amorphous gallium tin oxide (Ga:Sn = 1:1 in atomic ratio) with interstitial hydrogen, q = +1, hydroxyl with O–Ga = 1.86 Å and O–Sn = 2.09 Å, next O at 1.6 Å from H / r2SCAN meta-GGA (remark: a learned potential made the glass; this method's wavenumbers just missed their lab check) / O-H stretching frequency in the harmonic approximation 2816 1/cm / bond length d(O-H) 1.012 Å / Bader charge on H 0.63 e